Simulation summary

crystal & case & functional & remark & result \\
\hline
the reaction cyclo[CH2CH2CH2CH2CH2]* → cyclo[CH2CH2CH2CH2CH]* + H* on Ni(111) & - & r2SCAN+rVV10//rev-vdW-DF2 & the same calculation in rev-vdW-DF2 missed its lab check & reaction barrier measured from the adsorbed reactant 0.84 eV; energy of the activated complex relative to the reactant in the gas phase 0.20 eV \\
the reaction cyclo[CH2CH2CH2CH2CH2CH]* → cyclo[CH2CH2CH2CH2CHCH]* + H* on Si-terminated tetragonal WSi2(112) & - & r2SCAN+rVV10//rev-vdW-DF2 & the same calculation in rev-vdW-DF2 missed its lab check & reaction barrier measured from the adsorbed reactant 1.76 eV \\
MoO$_{2}$Cl$_{2}$* dissociation to MoO$_{2}$Cl* + Cl* on Si/Mo(110) with 10.7 Si atoms/nm² & slab cell with a surface area of 1.12 nm² & r2SCAN+rVV10//rev-vdW-DF2 & the same calculation in rev-vdW-DF2 missed its lab check on clean surfaces' barriers; an adsorbed state may be short-lived & reaction barrier measured from the adsorbed reactant 0.34 eV \\
reaction cyclo[C(C(C)(CH2))CHCHC(CO)CHCH]* → cyclo[C(CC)CHCHC(CO)CHCH]* + CH2* on Ru(10-11) & - & r2SCAN+rVV10//rev-vdW-DF2 & the same calculation in rev-vdW-DF2 missed its lab check & reaction barrier measured from the adsorbed reactant 1.03 eV \\